Compound & Space group & Functional & Result \\
\hline
SrAuAl$_4$Ge$_2$ & R$\bar{3}$m, No. 166 & r2SCAN meta-GGA & unscreened plasma energy of the conduction electrons 3.35 eV; lowest principal unscreened plasma frequency 2.64 eV; lowest plasmon energy 13.97 eV; solar absorptance of an opaque sample 56 %; visible transmittance T$_{vis}$ at a film thickness of 10 nm 29 %; spectral width of the hyperbolic regime 0.00 eV \\
NaCd2OsO6 & P21/c & r2SCAN meta-GGA & hull distance 39 meV/atom; E$_{coh}$ 4.11 eV per atom; ρ 7.13 g/cm³; ΔE$_f$ with SOC -1.275 eV per atom \\
Ba$_3$P$_6$O$_6$N$_8$ & P$\bar{3}$, No. 147 & r2SCAN meta-GGA & m*$_{DOS}$ (electrons) 2.1 m_e; conduction band effective density of states N$_c$ at room temperature 7.9e+19 cm⁻³; energy separation to the next conduction band 0.27 eV; hole eff. mass 1.4 m_e; m*$_{DOS}$,h 3.2 m_e; effective density of states in the valence band at room temperature 1.4e+20 cm⁻³ \\
MnMoSe$_4$ & P$\bar{6}$m2, No. 187 & r2SCAN meta-GGA & Curie-Weiss temperature θ$_{CW}$ -1060 K \\
Ca$_3$NiC$_4$ & C2/m, No. 12 & r2SCAN meta-GGA & smallest carbon–carbon separation d$_{min}$ 1.30 angstrom; distance between the nearest nickel and carbon atoms 1.81 angstrom; distance between the nearest calcium and carbon atoms 2.51 angstrom \\
Ir2ZrAl & I4/mmm & r2SCAN meta-GGA & absorption cross section per particle volume (C$_{abs}$/V) for a small sphere immersed in water, 400 to 700 nm 12 μm²/μm³; absorption cross section per particle volume (C$_{abs}$/V) for a small sphere immersed in water, 700 to 1350 nm 2.2 μm²/μm³ \\
C$_8$H$_{12}$Br$_4$Se & P$\bar{1}$, No. 2 & r²SCAN with spin–orbit coupling & spin-splitting energy ΔE (VB) 0.00 meV; linear-in-k valence-band spin-splitting parameter 0.00 eV Å; conduction band spin-splitting energy 0.00 meV; spin-splitting parameter α of the conduction band 0.00 eV Å \\
TiPt$_5$Si & P4/mmm, No. 123 & r2SCAN meta-GGA & Im ε$_{inter}$ at ħω = 3 eV 28; Im ε$_{inter}$ at ħω = 5 eV 8.3 \\
Sr$_2$MgAg$_3$Ga$_4$ & P$\bar{4}$m2, No. 115 & r2SCAN meta-GGA & volume per atom 22 Å³/atom \\
Rb$_2$PaU$_2$Se$_6$ & C2/m, No. 12 & r²SCAN+rVV10 & Rb 4p orbital occupancy per atom 6.0; rubidium 4p band centre (filled states only, valence band top at zero) -12.09 eV; Pa 6d orbital occupancy per atom 2.4; Pa 5f orbital occupancy per atom 1.8; protactinium 5f band centre (filled states only, valence band top at zero) -0.96 eV; U 6d orbital occupancy per atom 2.0 \\
MgMnInCl$_5$ & C2/c, No. 15 & r²SCAN+U+rVV10 & Néel temperature 1.7 K; magnetic transition temperature from mean-field theory (MFT) 2.5 K; Curie-Weiss temperature θ$_{CW}$ -3.6 K; energy span of the magnon dispersion 0.30 meV; largest spin-wave velocity 0.18 km s⁻¹; minimum magnon velocity v$_{min}$ 0.08 km s⁻¹ \\
Ca$_3$Ag$_4$Bi$_4$ & Immm, No. 71 & r²SCAN+rVV10 & mean imaginary part of the interband dielectric function from 800 to 2500 nm 10 \\